Computed values

MgNiAs (space group F-43m) was studied in r2SCAN, where its r2SCAN resistivity of a square wire of width 8 nm at 300 K equals 26.8 μΩ·cm. Within r2SCAN, Pt2BeSi3 (space group P-4m2) is found to have a r2SCAN resistivity of a square wire of width 8 nm at 300 K of 34.1 μΩ·cm. Within r2SCAN, V2ZnC (space group R-3m) is found to have a r2SCAN resistivity of a square wire of width 8 nm at 300 K of 53.3 μΩ·cm. Within r2SCAN, Mg2PtSi (space group P63/mmc) is found to have a r2SCAN resistivity of a square wire of width 8 nm at 300 K of 21.8 μΩ·cm. Within r2SCAN, CeMg2Si2-type BaPd2As2 is found to have a r2SCAN resistivity of a square wire of width 8 nm at 300 K of 37.3 μΩ·cm. SrNiGe3 (space group I4mm) was studied in r2SCAN, where its r2SCAN resistivity of a square wire of width 8 nm at 300 K equals 33.4 μΩ·cm. Within r2SCAN, SrPd3Tl2 (space group P6mm) is found to have a r2SCAN resistivity of a square wire of width 8 nm at 300 K of 10.9 μΩ·cm. Within r2SCAN, Zr2Si3 (space group Pmmn) is found to have a r2SCAN resistivity of a square wire of width 8 nm at 300 K of 34.5 μΩ·cm. NbTc2Sb (space group Fm-3m) was studied in r2SCAN, where its r2SCAN resistivity of a square wire of width 8 nm at 300 K equals 80.8 μΩ·cm. Within r2SCAN, B2 NiAl is found to have a r2SCAN resistivity of a square wire of width 8 nm at 300 K of 15.1 μΩ·cm and an electronic thermal conductivity at 300 K of 134 W/(m·K). ScNi (space group Pm-3m) was studied in r2SCAN, where its r2SCAN resistivity of a square wire of width 8 nm at 300 K equals 13.3 μΩ·cm. Within r2SCAN, RbPt4Si3 (space group P4/mmm) is found to have a r2SCAN resistivity of a square wire of width 8 nm at 300 K of 30.0 μΩ·cm.